DFT results

Calculations on H atom adsorbed on the mixed Co/Si-terminated CoSi(100) surface with 15.4 H/nm² preadsorbed (surface cell area 1.17 nm²) with rev-vdW-DF2 yield a minimum bond length from adsorbed-species hydrogen to surface cobalt of 1.70 Å and a minimum bond length from adsorbed-species hydrogen to surface silicon of 1.90 Å.